r2SCAN run on tetragonal NbPt₉Zn₂ [P4/mmm], neutral missing platinum atom (site 2 of 4), 24-atom cell finished: mean outward NN displacement Δr around the defect = -0.053 angstrom, maximum change in position of a host atom = 0.154 angstrom
HSE06 run on Ir3Ni [Pmmm], (110) surface, 4.4 Å film finished: calculated Eg = 0.00 eV
PBEsol run on tetragonal Cr₄Fe₅ [I4/mmm], (110) surface, 11.8 Å film finished: magnetic moment per atom = 1.11 μ_B/atom
HSE06 run on tetragonal SnPtO₄ [I4₁md], sulfur at the oxygen position (next to 1 Pt and 2 Sn), 1 in 16 finished: lattice parameter along the a axis = 6.644 angstrom, lattice constant c = 6.414 angstrom, average distance from the impurity site to the 3 nearest atoms = 2.285 angstrom, per-atom volume change ΔV/V0 = 3.872 %
HSE06+D3 run on hexagonal In₂TeSe [P6₃mc], ultrathin sheet, 1 layer finished: calculated Eg = 1.93 eV
r2SCAN run on tetragonal NbRu₅NiAl₅ [I4̄m2] finished: density of electronic states g(E) within roughly 0.4 eV on either side of the Fermi level = 0.422 states/eV per atom
HSE03 run on Ta6Ru5Rh, (100) film, about 12 Å thick ({110} on the underlying tetragonal axes), with Fe for the outermost Ru finished: density of electronic states g(E) within roughly 0.2 eV on either side of the Fermi level = 0.641 states/eV per atom, spin polarization ratio near the Fermi energy = -10.38 %, maximum local spin moment = 2.682 μ_B
r2SCAN run on monoclinic Ga₂Al₃N₅ [C2/m] finished: lattice parameter along the a axis = 9.199 angstrom, unit cell dimension b = 4.108 angstrom, lattice constant c = 6.501 angstrom
LDA run on orthorhombic SrAg₂GaSn [Imm2] finished: density of electronic states g(E) within roughly 0.2 eV on either side of the Fermi level = 0.488 states/eV per atom
PBEsol run on tetragonal Cs₂NbSeCl₅ [I4mm] finished: bulk modulus B0 = 11 GPa
r2SCAN run on orthorhombic Lu₁₂AsPS₈ [Amm2] (remark: doubtful: the cell and its end members may not have kept one structure) finished: alloy formation enthalpy from the Cmcm parent compounds Lu₆AsS₄ and Lu₆PS₄ = 0.227 meV per atom
PBEsol run on rhombohedral Co₂Ni₃ [R3̄m] finished: volume = 10.4 Å³/atom
PBEsol run on tetragonal Cd₂SeTe [P4/nmm] finished: ΔEf = -0.34 eV atom⁻¹
PBEsol run on rhombohedral Ni₂CuAl₅ [R3m], (112̄0) surface, 5.6 Å film finished: surface energy = 1.45 J/m^2
HSE06 run on monoclinic CoTeBr [C2/m] finished: calculated Eg = 1.21 eV
LDA run on Cr3Si4 [I4/mmm] finished: density of electronic states g(E) within roughly 0.2 eV on either side of the Fermi level = 0.392 states/eV per atom
rVV10 run on trigonal Hf₂TaSSe₅ [P3m1], neutral antisite sulfur on the selenium sublattice (site 5 of 5), 36-atom cell finished: density of electronic states g(E) within roughly 0.4 eV on either side of the Fermi level = 0.290 states/eV per atom
PBEsol run on monoclinic La₂Ir₂Pt₄Zn [C2/m] finished: volume = 18.3 Å³/atom
r2SCAN run on tetragonal Ru₃RhAl₄ [P4/mmm], (110) surface, 4.2 Å film finished: average nearest-neighbor distance ⟨dNN⟩ = 2.529 angstrom, slab thickness between the outermost nuclei = 2.155 angstrom, minimum distance between any two atoms = 2.521 angstrom
HSEsol run on rhombohedral BaBiO₃ [R3̄], (112̄0) surface, 12.4 Å film finished: calculated Eg^dir = 2.364 eV
PBEsol run on TiTa2Mo [Immm], W substituting for Ta, 1 in 18 finished: density of electronic states g(E) within roughly 0.4 eV on either side of the Fermi level = 1.130 states/eV per atom
vdW-DF-cx run on triclinic Sr₄Ca₄Mg₃Ag [P1] (remark: doubtful: it includes the strain energy of another functional's geometry) finished: ΔEf = -0.05 eV atom⁻¹
HSE06 run on monoclinic CdPbHg₆Se₈ [Pm] (remark: doubtful: it includes the strain energy of another functional's geometry) finished: alloy formation enthalpy from the Pmn21 parent compounds CdHg₃Se₄ and PbHg₃Se₄ = 3.202 meV per atom
HSE06 run on cubic RhAsS [P2₁3], (001) surface, 5.8 Å film finished: VBM depth below vacuum = 5.39 eV